{"formula": "Ti2WCr3", "sg": "P4/mmm", "xc": "vdW-DF-cx", "magnetic moment per atom [μB per atom]": 0.24}
{"formula": "(11-20)-oriented O3-sodium cobalt oxide surface", "case": "5.8-Å-thick slab", "xc": "r²SCAN", "remark": "doubtful: the run may have ended in a false, metastable or unconverged electronic or spin state", "magnetic moment per atom [μB per atom]": 1.00}
{"formula": "Hf2VS4Te2", "sg": "C2/m", "xc": "HISS", "magnetic moment per atom [μB per atom]": 0.22}
{"formula": "(010)-oriented MnFe4PtNi2 surface", "sg": "Cm, monoclinic", "case": "4.1-Å-thick slab", "xc": "DFT-LDA", "magnetic moment per atom [μB per atom]": 2.09}
{"formula": "(100)-oriented TaFeSi surface", "sg": "Pnma, orthorhombic", "case": "6.1-Å-thick slab", "xc": "DFT-LDA", "remark": "doubtful: the result may owe much to the strain of another method's geometry", "magnetic moment per atom [μB per atom]": 0.27}
{"formula": "MnPd6Bi", "sg": "P4/mmm", "xc": "TASK", "magnetic moment per atom [μB per atom]": 0.63}
{"formula": "(010)-oriented fergusonite terbium tantalate surface", "case": "5.5-Å-thick slab", "xc": "HSE", "magnetic moment per atom [μB per atom]": 1.00}
{"formula": "(0001)-oriented Ru2Co5 surface", "sg": "R-3m, rhombohedral", "case": "14.2-Å-thick slab", "xc": "r²SCAN+rVV10", "magnetic moment per atom [μB per atom]": 1.50}
{"formula": "CeTeCl", "case": "film, in (001) orientation,, roughly 8 Å in thickness, outermost Te sites occupied by Se", "xc": "r²SCAN", "magnetic moment per atom [μB per atom]": 0.33}
{"formula": "NdSF", "sg": "P4/nmm", "case": "(100) surface, 5.8 Å film", "xc": "HSE", "magnetic moment per atom [μB per atom]": 1.00}
{"formula": "CrSeI", "sg": "Pmmn, orthorhombic", "case": "2D form, 3-layer-thick film", "xc": "HSEsol", "magnetic moment per atom [μB per atom]": 1.00}
{"formula": "(010)-oriented RuNi4 surface", "sg": "Immm, orthorhombic", "case": "5.3-Å-thick slab", "xc": "r²SCAN", "magnetic moment per atom [μB per atom]": 0.81}
{"formula": "(100)-oriented Fe5Ni7 surface", "sg": "C2/m, monoclinic", "case": "10.5-Å-thick slab", "xc": "r²SCAN", "magnetic moment per atom [μB per atom]": 1.65}
{"formula": "W2Cr4GeSi", "sg": "P4/mmm, tetragonal", "xc": "HSE", "magnetic moment per atom [μB per atom]": 0.54}
{"formula": "(100)-oriented FePdNi3 surface", "sg": "P-1, triclinic", "case": "8.2-Å-thick slab", "xc": "HSE12s", "magnetic moment per atom [μB per atom]": 1.32}
{"formula": "(0001)-oriented Co3Ni surface", "sg": "P63/mmc, hexagonal", "case": "7.9-Å-thick slab", "xc": "GGA-PBEsol", "magnetic moment per atom [μB per atom]": 1.43}